Calculated properties

A (1 0 6)-oriented surface of TaWSi4 (P4/nmm) was studied in r2SCAN meta-GGA, where its surface energy equals 2.34 J/m2.